First-principles data

## a-InGaZnO4 (low density, 5.53 g/cc), H atom (of a hydroxyl; nearest O at 0.995 and 1.77 Å; its O has Zn at 1.94 Å (which has 4 O), Zn at 2.12 Å (4 O), In at 2.32 Å (5 O)) at interstitial H (charge -1; as a hydroxyl; nearest metals Zn at 2.3 Å, Zn at 2.4 Å, Ga at 3.0 Å, In at 3.0 Å and Zn at 3.0 Å)
HSE06 on r²SCAN geometries results
remark: such values missed their lab check, which had only other elements; a learned potential made the glass; metals trap two of the electrons, and in HSE06 such forms are almost never as stable as charge +1; includes a lasting rearrangement of the glass
²H quadrupole coupling constant C_Q: 0.213 MHz
electric-field-gradient (EFG) asymmetry η: 0.07